compound  case  functional  density of states within about 0.2 eV of the Fermi level [states/eV per atom]  mean Fermi velocity [10⁵ m/s]
3C-Ag  at 6 GPa  SCC-DFTB (tight binding)  0.322  11.98